DFT results

formula	space group	case	method	remark	result
beta-Ga2O3	-	H–O defect pair (H(i)–O(i)), net magnetization 1 μB (q = 0), 0 μB (q = -1), metastable geometry for q = 0	HSE06	one charge is never the lowest (negative U); the carrier changes its orbital on the way; the host also self-traps holes; from an extrapolated curve; such barriers missed their lab check, and real ones can be far lower	classical barrier for hole capture at charge state -1 (configuration-coordinate diagram) 0.01 eV
β-Si3N4	P63/m	interstitial H next to interstitial H, net spin 0 μB at charge +2 and 1 μB at charge +1	HSE06	one charge is never the lowest (negative U); the pair isn't bound at some charges; one vibration describes it poorly; from an extrapolated curve; such barriers missed their lab check, and real ones can be far lower	classical e⁻ capture barrier (CCD curve crossing, q_initial = +2) 0.01 eV